{"formula": "NiMn2Cl6", "sg": "P-31m, trigonal", "xc": "PBE", "E_f [eV per atom]": -0.96}